Compound & System & Method & Cu 2p3/2 core-electron binding energy (CEBE) from E$_F$ on a scale anchored to one measured line [eV] & Cu 2p3/2 core-level shift with respect to the substrate line [eV] \\
\hline
Cu(111) (clean surface) & surface Cu atom (bonded to 9 Cu, and to O of the adsorbate; level with the adsorbate-free surface's top heavy atom; one of 3 alike) beside intact adsorbed SO2, surface coverage 1.14 nm⁻² & RPBE ΔSCF on r²SCAN+rVV10 geometries & 932.49 & -0.32 \\